Within DFT-PBEsol, interstitial C at the asymmetric 35.4° grain boundary (1 -4 1)/(-11 -4 5) (Σ27) in fcc Rh (site ranked 16 of 129 from the most stable by a learned potential, 1.09 solute atoms per nm²) (remark: not checked against measurements) is found to have a segregation energy from its most stable site in bulk Rh (negative if bound) of -0.64 eV.